Calculated properties

compound	space group	case	functional	near-Fermi-level density of states (DOS, window half-width ≈ 0.2 eV) [states/eV per atom]
(1 0 0)-oriented La2NiGaSi2 surface	Imm2	6.2 Å slab	DFT-PBEsol	0.868